* BaSi/3C-SiC (001) interface: r2SCAN meta-GGA γ_int 1.69 J/m²
* TiSi/Ge (001) interface: r2SCAN meta-GGA γ_int 1.02 J/m²
* Zr3Si2/Si (111) interface, with segregated Al: r2SCAN meta-GGA γ_int 0.77 J/m²
* HfRh/Si (001) interface: r2SCAN meta-GGA γ_int 0.14 J/m²
* NiSb/CdSe (000-1) interface: r2SCAN meta-GGA γ_int 0.72 J/m²
* Ca/3C-SiC (110) interface: r2SCAN meta-GGA γ_int 1.02 J/m²
* Pd3Sn/ZnTe (110) interface: r2SCAN meta-GGA γ_int 0.89 J/m²
* TaNi3/3C-SiC (110) interface: r2SCAN meta-GGA γ_int 2.01 J/m²
* Al/4H-SiC (000-1) interface: r2SCAN meta-GGA γ_int 1.51 J/m²
* ZrPd3 on Ga2AsSb(001): r2SCAN meta-GGA γ_int 0.86 J/m²
* Sc/SiGe (110) interface: r2SCAN meta-GGA γ_int -2.76 J/m²
* Tl/Ga2AsP (110) interface: r2SCAN meta-GGA γ_int 0.76 J/m²
* Ag3Sb on diamond(111): r2SCAN meta-GGA γ_int 4.00 J/m²
* TaPd3 on GaP(110): r2SCAN meta-GGA γ_int 0.61 J/m²
* Ca/AlP (110) interface: r2SCAN meta-GGA γ_int -1.96 J/m²
* MoPt2Si3 on SiGe(001): r2SCAN meta-GGA γ_int 0.51 J/m²
* Au2Pb on ZnTe(110): r2SCAN meta-GGA γ_int 0.19 J/m²
* RhSi/Si (001) interface, with segregated Cl: r2SCAN meta-GGA γ_int 1.20 J/m²
* CoSn2/AlGaN2 (000-1) interface: r2SCAN meta-GGA γ_int 1.76 J/m²
* MoP/AlN (000-1) interface: r2SCAN meta-GGA γ_int 2.05 J/m²
* VCoSi/AlN (000-1) interface: r2SCAN meta-GGA γ_int 3.12 J/m²
* ScIn3/GaP (110) interface: r2SCAN meta-GGA γ_int 0.48 J/m²
* YRh5/GaSb (001) interface: r2SCAN meta-GGA γ_int -0.87 J/m²
* ZrAg/c-BN (001) interface: r2SCAN meta-GGA γ_int 2.03 J/m²